Simulation summary

- hydroxylated anatase TiO₂(001) at a terminal OH coverage of 4.7 nm⁻², surface Ti atom (bonded to 5 O, and to F of the adsorbate; 1.6 Å below the adsorbate-free surface's top heavy atom) beside intact adsorbed XeF2, at a coverage of 0.78/nm²: r2SCAN ΔSCF on r2SCAN+rVV10 geometries (remark: its lab check passed, but had no case like this; the real surface's full reconstruction is left out; at best metastable, as a reacted form is lower; less sure for a transition metal in a compound) binding energy offset of the titanium 2p3/2 photoemission peak from the substrate's own peak -0.08 eV, Ti 2p3/2 CLS in the initial-state approximation, relative to the substrate peak -0.30 eV, Ti 2p3/2 XPS shift due to final-state effects, measured from the substrate's own peak 0.22 eV
- bare TiN(100), surface Ti atom (bonded to 5 N, and to I of the adsorbate; level with the adsorbate-free surface's top heavy atom) beside reacted HI (split into I (on Ti) and H (on Ti)), coverage 0.86 per nm²: r2SCAN ΔSCF on r2SCAN+rVV10 geometries (remark: its lab check passed, but had no case like this; other products may be lower) binding energy offset of the titanium 2p3/2 photoemission peak from the substrate's own peak 0.35 eV, Ti 2p3/2 CLS in the initial-state approximation, relative to the substrate peak 0.45 eV, Ti 2p3/2 XPS shift due to final-state effects, measured from the substrate's own peak -0.10 eV